Computed values

| compound | symmetry | theory | K_0 [GPa] |
|---|---|---|---|
| ordered AlP0.5As0.5 | R3m, #160 | GFN1-xTB (tight binding) | 69 |
| ZnTl2SnSb4 | I-42m, #121 | GGA-PBEsol | 41 |
| Ga2AlBAs4 | P3m1, #156 | PET-OMat-S (machine-learned potential) | 71 |
| Zr3B4 | Immm, #71 | GGA-PBEsol | 203 |